| formula | symmetry | system | theory | remark | ΔE_B(Se 3d) relative to the perfect crystal (initial state, mean of 4 atoms 2.3 Å from the defect centre) [eV] | ΔE_B(Zn 2p) relative to the perfect crystal (initial state, mean of 12 atoms 3.9 Å from the defect centre) [eV] |
|---|---|---|---|---|---|---|
| zinc-blende ZnSe | No. 216 | V_Zn center, q = -2 | r2SCAN | such values missed their lab check, which had only other elements | -1.38 | -0.79 |